Compound & Symmetry & Theory & Result & experiment \\
\hline
lanthanum lutetium fluoride LaLuF$_{6}$ & Pmn2$_{1}$, No. 31 & r2SCAN meta-GGA & bulk modulus B 102 GPa & - \\
potassium manganese scandium sulfide KMn$_{2}$ScS$_{4}$ & P$\bar{3}$m1, No. 164 & r2SCAN meta-GGA & enthalpy of formation -1.6 eV/atom & - \\
InSeI (indium selenoiodide) & P3m1, No. 156 & r2SCAN+rVV10 & density 5.71 g/cm^3; E$_{compound}$ − E$_{competing}$ phases -6 meV atom⁻¹; cohesive energy per atom 2.92 eV/atom & InSeI (tetragonal, I41/a): density 4.69 g/cm³ (experimental density, not X-ray) \\
Si$_{2}$NCl$_{5}$ & P$\bar{1}$, No. 2 & r2SCAN+D4 & enthalpy of formation -1.4 eV/atom & - \\
CsPaO3 & Pm-3m & an optimally tuned hybrid (PBE-based, with a spin-orbit correction) & excess of the minimum direct energy gap over E$_{g}$ as predicted by the optimally tuned hybrid 0.42 eV & - \\
Y3Mn2Si3 & Cmcm & r2SCAN meta-GGA & enthalpy of formation -0.7 eV/atom & - \\
RbTaF$_{6}$ (rubidium hexafluorotantalate) & P6$_{3}$22, No. 182 & DFT (PBE) & net spin moment 0.0 μ_B/atom & - \\
Mg3Zr2F14 & C2/m & r2SCAN meta-GGA & density 2.61 g/cm^3; E$_{compound}$ − E$_{competing}$ phases 81 meV atom⁻¹; cohesive energy per atom 5.38 eV/atom & - \\
strontium lanthanum indium sulfide Sr$_{2}$LaInS$_{4}$ & P4/mmm, No. 123 & r2SCAN+rVV10 & net spin moment 0.0 μ_B/atom & - \\
BaInAlSe4 & Ama2 & r2SCAN+rVV10 & enthalpy of formation -1.4 eV/atom & - \\
TlMnCl3 & Pnma & a study of an altermagnet's splitting in HSE06 (with r2SCAN+U's k-mesh correction) & mean altermagnetic spin-splitting energy calculated with the HSE06 hybrid functional 0.014 eV & - \\
LiBC (lithium borocarbide) & F$\bar{4}$3m, No. 216 & r2SCAN meta-GGA & net spin moment 0.0 μ_B/atom & - \\